Calculated properties

intralayer interstitial Fe_i in unsupported monolayer InSe by DFT-HSE06 (remark: the same atoms are lower as another defect; such sites, shapes and spins missed their lab check) -> total spin moment, charge state +2 4 μB, separation between the Fe atom and its closest neighbour, Se, for q = +2 2.40 angstrom, Bader charge on Fe (q = +2) 0.65 e, total spin moment, charge state +1 3 μB, separation between the Fe atom and its closest neighbour, Se, for q = +1 2.37 angstrom, Bader charge on Fe (q = +1) 0.43 e
O vacancy near the interface of nitrided SiO2 on 4H-SiC(11-20), 0.6 Å into the amorphous SiO2 from interface 1, at a site bonded to 2 Si by DFT-HSE06 (remark: one site in one model; the defect moves or rebonds away from this site) -> M_tot (spin) for charge state -2 0.00 μB, shortest Si-Si distance across the vacancy in charge state -2 2.96 angstrom
N vacancy near the interface of Si3N4 on the polar faces of Al0.25Ga0.75N, 1.5 Å into the amorphous Si3N4 from interface 1, the metal face, (0001), of Al0.25Ga0.75N against Si3N4, at a site bonded to 1 Ga + 2 Si by DFT-HSE06 (remark: one site in one model; the defect moves or rebonds away from this site) -> M_tot (spin) for charge state 0 1 μB, shortest Si-Si distance across the vacancy in charge state 0 2.44 angstrom, highest Hirshfeld atomic spin density, on Ga, q = 0 0.38 μB
Si-Si + N complex at a regular bond near the Si4O5N2/Si(001) interface, 0.1 Å into the amorphous Si4O5N2 from interface 2 by DFT-HSE06 (remark: one site in one model) -> M_tot (spin) for charge state 0 1 μB, length of the shortest bond formed by the N atom, with Si, charge state 0 1.709 angstrom, net atomic charge on the N atom from IAO population analysis, charge state 0 -1.12 e, highest Hirshfeld atomic spin density, on Si, q = 0 0.39 μB
H interstitial in the interfacial region of HfO2 on In-terminated (001) InP, 6.2 Å into the InP from interface 2, the lower cation-terminated (001) face of InP against HfO2, bonded to 1 P at charge +1, bonded to 1 In at charge -1 by DFT-HSE06 (remark: one site in one model; its depth differs with its charge) -> M_tot (spin) for charge state +1 0.00 μB, length of the shortest bond formed by the H atom, with P, charge state +1 1.418 angstrom, net atomic charge on the H atom from IAO population analysis, charge state +1 -0.02 e
O vacancy near the interface of SiO2 on Si3N4 (model 2), 4.2 Å into the amorphous SiO2 from interface 1, at a site bonded to 2 Si by DFT-HSE06 (remark: one site in one model) -> M_tot (spin) for charge state +2 0.00 μB, shortest Si-Si distance across the vacancy in charge state +2 4.88 angstrom
near-interface Si vacancy in HfSiO4/Si(001), 3.1 Å into the Si from interface 1, the upper (001) face of Si against HfSiO4, at a site bonded to 4 Si by DFT-HSE06 (remark: one site in one model; the defect moves or rebonds away from this site) -> M_tot (spin) for charge state -1 1 μB, shortest Si-Si distance across the vacancy in charge state -1 2.36 angstrom, highest Hirshfeld atomic spin density, on Si, q = -1 0.13 μB
V_As close to the interface of Al2O3 and As-terminated In0.5Ga0.5As(001), 9.7 Å into the In0.5Ga0.5As from interface 1, the upper As-terminated (001) face of In0.5Ga0.5As against Al2O3, at a site bonded to 2 Ga + 2 In by DFT-HSE06 (remark: one site in one model) -> M_tot (spin) for charge state +3 0.00 μB, shortest In-In distance across the vacancy in charge state +3 4.99 angstrom
sulfur vacancy with an added hydrogen atom near the interface of amorphous Al2O3 deposited on monolayer MoS2, 1.5 Å into the monolayer MoS2 from interface 1 by HSE06+D3(BJ) (remark: one site in one model) -> M_tot (spin) for charge state -2 1 μB, length of the shortest bond formed by the H atom, with Mo, charge state -2 1.887 angstrom, net atomic charge on the H atom from IAO population analysis, charge state -2 -0.18 e, highest Hirshfeld atomic spin density, on Mo, q = -2 0.67 μB
single interstitial Ta atom in a-Si2N2O, charge 0, mean over cells by DFT-r2SCAN (remark: a learned potential made the glass; the guest binds to a flaw of the glass in some cells) -> total magnetic moment in the initial state of migration 1 μB, minimum Ta–neighbour separation at the beginning of the migration path 2.00 angstrom, lattice strain energy of the amorphous network before the migration jump 8.69 eV
O interstitial near where HfO2 meets the (0001) face of GaN, 5.4 Å into the GaN from interface 2, the N face, (000-1), of GaN against HfO2, bonded to 4 Ga at charge +2, bonded to 2 Ga + 1 N at charge 0 by DFT-HSE06 (remark: one site in one model) -> M_tot (spin) for charge state 0 0.00 μB, length of the shortest bond formed by the O atom, with N, charge state 0 1.434 angstrom, net atomic charge on the O atom from IAO population analysis, charge state 0 -0.52 e
a Ga dangling bond (backed by three N) with Mg in place of the Ga near the interface of SiO2 on the polar faces of GaN, 0.7 Å into the GaN from interface 1, the Ga face, (0001), of GaN against SiO2 by DFT-HSE06 (remark: one site in one model) -> M_tot (spin) for charge state 0 0.00 μB, length of the shortest bond formed by the Mg atom, with N, charge state 0 2.046 angstrom, net atomic charge on the Mg atom from IAO population analysis, charge state 0 1.66 e
a Ga vacancy with added H near the interface of Al2SiO5 on GaN(0001), 3.5 Å into the GaN from interface 1, the Ga face, (0001), of GaN against Al2SiO5 by DFT-HSE06 (remark: one site in one model; the defect moves or rebonds away from this site) -> M_tot (spin) for charge state +3 1 μB, length of the shortest bond formed by the H atom, with N, charge state +3 1.041 angstrom, net atomic charge on the H atom from IAO population analysis, charge state +3 0.29 e, highest Hirshfeld atomic spin density, on N, q = +3 0.55 μB
an O vacancy with added NH near the interface of amorphous HfO2 on amorphous SiO2, 0.3 Å into the amorphous HfO2 from interface 1 by DFT-HSE06 (remark: one site in one model) -> M_tot (spin) for charge state 0 0.00 μB
vacancy on an As site with O incorporated, near the interface of Al2O3 on GaAs(001) with Ga termination, 1.7 Å into the GaAs from interface 1, the upper cation-terminated (001) face of GaAs against Al2O3 by DFT-HSE06 (remark: one site in one model) -> M_tot (spin) for charge state -1 0.00 μB, length of the shortest bond formed by the O atom, with Ga, charge state -1 1.973 angstrom, net atomic charge on the O atom from IAO population analysis, charge state -1 -0.72 e
N on O's site near the interface of amorphous Al2O3 on amorphous InGa3Zn2O8, 1.2 Å into the amorphous Al2O3 from interface 1, at a site bonded to 2 Al + 1 Ga by DFT-HSE06 (remark: one site in one model) -> M_tot (spin) for charge state +3 2 μB, length of the shortest bond formed by the N atom, with O, charge state +3 1.242 angstrom, net atomic charge on the N atom from IAO population analysis, charge state +3 -0.12 e, highest Hirshfeld atomic spin density, on N, q = +3 1.16 μB
V_O near the a-Y2O3/a-SiO2 interface, 2.7 Å into the amorphous Y2O3 from interface 1, at a site bonded to 4 Y by DFT-HSE06 (remark: one site in one model) -> M_tot (spin) for charge state +1 1 μB, shortest Y-Y distance across the vacancy in charge state +1 3.79 angstrom, highest Hirshfeld atomic spin density, on Y, q = +1 0.23 μB
Mg on Ga's site near the interface of amorphous Al2O3 on amorphous InGaZnO4, 0.2 Å into the amorphous InGaZnO4 from interface 2, at a site bonded to 5 O by DFT-HSE06 (remark: one site in one model) -> M_tot (spin) for charge state -1 0.00 μB, length of the shortest bond formed by the Mg atom, with O, charge state -1 1.960 angstrom, net atomic charge on the Mg atom from IAO population analysis, charge state -1 1.66 e
defect complex of Ge_Ga and H near the interface of amorphous HfO2 on amorphous InGaZnO4, 2.9 Å into the amorphous InGaZnO4 from interface 1 by DFT-HSE06 (remark: one site in one model) -> M_tot (spin) for charge state 0 0.00 μB
an O vacancy with added N near the interface of amorphous Al2O3 on amorphous InGaZn4O7, 6.4 Å into the amorphous InGaZn4O7 from interface 1 by DFT-HSE06 (remark: one site in one model; the passivant doesn't stay bonded at the defect) -> M_tot (spin) for charge state +5 0.00 μB, length of the shortest bond formed by the N atom, with O, charge state +5 1.231 angstrom, net atomic charge on the N atom from IAO population analysis, charge state +5 0.25 e
gallium vacancy in the vicinity of the interface between a pseudomorphic Al0.25Ga0.75N layer and GaN(0001), 6.1 Å into the Al0.25Ga0.75N from interface 2, the N face, (000-1), of GaN against Al0.25Ga0.75N, at a site bonded to 4 N by DFT-HSE06 (remark: one site in one model; the defect moves or rebonds away from this site) -> M_tot (spin) for charge state +3 0.00 μB, shortest N-N distance across the vacancy in charge state +3 1.26 angstrom
N dangling bond (backed by two Si) with O in place of the N near the interface of nitrided SiO2 on Si(110), 0.2 Å into the Si from interface 2 by DFT-HSE06 (remark: one site in one model) -> M_tot (spin) for charge state 0 0.00 μB, length of the shortest bond formed by the O atom, with Si, charge state 0 1.606 angstrom, net atomic charge on the O atom from IAO population analysis, charge state 0 -0.90 e
interstitial H near the interface of amorphous HfO2 on amorphous In2O3, 3.4 Å into the amorphous HfO2 from interface 1, bonded to 1 O at charge +1, bonded to 2 Hf at charge -1 by DFT-HSE06 (remark: one site in one model) -> M_tot (spin) for charge state 0 1 μB, length of the shortest bond formed by the H atom, with Hf, charge state 0 2.231 angstrom, net atomic charge on the H atom from IAO population analysis, charge state 0 0.03 e, highest Hirshfeld atomic spin density, on H, q = 0 0.51 μB
In on Hf's site near the interface of amorphous HfO2 on amorphous InGaZn4O7, 2.6 Å into the amorphous HfO2 from interface 1, at a site bonded to 7 O by DFT-HSE06 (remark: one site in one model) -> M_tot (spin) for charge state +1 0.00 μB, length of the shortest bond formed by the In atom, with O, charge state +1 2.100 angstrom, net atomic charge on the In atom from IAO population analysis, charge state +1 1.19 e